Simulation summary

triclinic Co15V(TeO3)8F16 [#1] by r²SCANh -> r2SCANh band gap 1.79 eV